Computed values

Q: What does ωB97M-V//ωB97X-D3(BJ) give for the gas-phase ion-pair formation e⁻ + As2 → As⁺ + As⁻ + e⁻ (parent molecule: diarsenic) (remark: not checked against measurements; an atom's spin-orbit lowering may be too small)?
A: The thermodynamic threshold energy at 0 K is 12.44 eV.

Task: estimate the B2GP-PLYP-D3(BJ)//ωB97X-D3(BJ) result for the gas-phase ion-pair formation e⁻ + MeCH=NH → CH2CHNH⁺ (rearranged) + H⁻ + e⁻ (parent molecule: ethanimine) (remark: not checked against measurements).
Answer: thermodynamic threshold energy at 0 K 11.50 eV

Task: estimate the ωB97M-V//ωB97X-D3(BJ) result for the gas-phase dissociative ionization e⁻ + InMe2(OAc) → InMe2⁺ + OAc + 2 e⁻ (remark: not checked against measurements).
Answer: thermodynamic threshold energy at 0 K 10.47 eV

Q: What does ωB97M-V//ωB97X-D3(BJ) give for the gas-phase ion-pair formation e⁻ + YCl3(NHMe2) → YCl2(NHMe2)⁺ + Cl⁻ + e⁻ (remark: not checked against measurements)?
A: The thermodynamic threshold energy at 0 K is 7.56 eV.

Q: What does B2GP-PLYP-D3(BJ)//ωB97X-D3(BJ) give for the gas-phase dissociative ionization e⁻ + GeMe(OMe)3 → GeMe(OMe)2 + OCH3⁺ (rearranged) + 2 e⁻ (remark: not checked against measurements)?
A: The thermodynamic threshold energy at 0 K is 11.18 eV.

Task: estimate the CCSD(T)//ωB97X-D3(BJ) result for the gas-phase DEA reaction OsOF3 + e⁻ → OsOF2 + F⁻ (remark: not checked against measurements; some of this molecule's thresholds have a large triples correction).
Answer: thermodynamic threshold energy at 0 K 0.16 eV

Q: What does r²SCAN-D4//ωB97X-D3(BJ) give for gas-phase negative ion formation via e⁻ + ScFCl2 → ScFCl⁻ + Cl (remark: not checked against measurements)?
A: The thermodynamic threshold energy at 0 K is 4.06 eV.

Task: estimate the B2GP-PLYP-D3(BJ)//ωB97X-D3(BJ) result for the gas-phase dissociative ionization e⁻ + WCl2Br2 → WCl2Br + Br⁺ + 2 e⁻ (remark: not checked against measurements).
Answer: thermodynamic threshold energy at 0 K 15.07 eV